Simulation summary

PET-OMat-S (machine-learned potential) predicts that In3P2Sb (space group Imm2) has an enthalpy of formation of -0.16 eV per atom.
PET-MAD-S 1.6 (machine-learned potential) predicts that ZrWMo2N4 (space group P2/m) has a lowest zone-center optical phonon frequency (negative if imaginary) of -245.6 1/cm.